First-principles data

1. magnesium beryllium phosphide (MgBe2P2) [P-3m1]: r²SCAN formation energy -0.57 eV per atom
2. Mg3Sb2Se6 [C2/m]: r²SCAN calculated band gap 0.81 eV
3. Hf2BeGeTe [P-6m2], element: Ge: r²SCAN+rVV10, harmonic lowest optical phonon at Γ (negative if imaginary) by r2SCAN 126 cm⁻¹, highest phonon at Γ without the LO shift by r2SCAN 621 cm⁻¹, lowest phonon among the waves that double the cell (negative if imaginary) by r2SCAN 68 cm⁻¹, most imaginary phonon (negative, or 0 if there is none) by r2SCAN 0 cm⁻¹, top of the phonon spectrum by r2SCAN 658 cm⁻¹, mean phonon frequency by r2SCAN 225 cm⁻¹
4. Y3Ru3Ga [Cmcm]: r²SCAN calculated band gap 0.00 eV
5. Tl2GaGe3SiBO12 [I-4]: r²SCAN net magnetic moment 0.00 μB per atom
6. B3O2F5(001) surface [P21/c], same facet, different termination: r²SCAN surface energy 0.05 J/m²
7. Hf8Tl3PbC4 [R-3m]: r²SCAN net magnetic moment 0.00 μB per atom
8. Hf3TeSe5 [P31m]: r²SCAN+rVV10 calculated band gap 0.59 eV